DFT results

rhombohedral molybdenum disulphide, [11-20]–[0001] shear strain: +4.5%
functional: DFT-LDA
strain energy: 2.699 meV per atom
τ_shear: 1.114 GPa

Ag2ZnSiO4 in Pc, under biaxial strain of -1.6% in the (001) plane
functional: PET-MAD-S 1.6 (machine-learned potential)
strain energy: 1.923 meV per atom
average in-plane stress (σxx + σyy)/2 (tensile > 0): -1.424 GPa

ZrSnS2Se2, two-dimensional structure, -1% in-plane biaxial strain
functional: SevenNet-0 (machine-learned potential)
strain energy: 1.451 meV per atom
mean normal membrane stress (tension positive): -0.580 N/m

SrPdFeAs2 in F222, +0.8% [001] uniaxial strain
functional: PET-OMat-S (machine-learned potential)
strain energy: 0.090 meV per atom
σ_uniaxial (tensile > 0): 0.129 GPa

Sc2ZnSb4 in P-4m2, under biaxial strain of +1.6% in the (001) plane
functional: DFT (r2SCAN)
remark: doubtful
strain energy: 4.405 meV per atom

A15 Cr3Rh, [110]–[001] shear strain: +3%
functional: SevenNet-0 (machine-learned potential)
strain energy: 0.483 meV per atom
τ_shear: 0.418 GPa

Pb5SnSe6 in P-3m1, +2% [0001] uniaxial strain
functional: GFN1-xTB (tight binding)
strain energy: 1.625 meV per atom
σ_uniaxial (tensile > 0): 1.044 GPa

Zn3STe2 in P3m1, +0.5% [1-100] uniaxial strain
functional: Stillinger-Weber (force field)
strain energy: 0.202 meV per atom
σ_uniaxial (tensile > 0): 0.496 GPa